Computed values

Within PBEsol, harmonic, Au<sub>4</sub>Er (space group I4/m) is found to have a PBEsol ⟨F⟩ of Au of 93 N/m.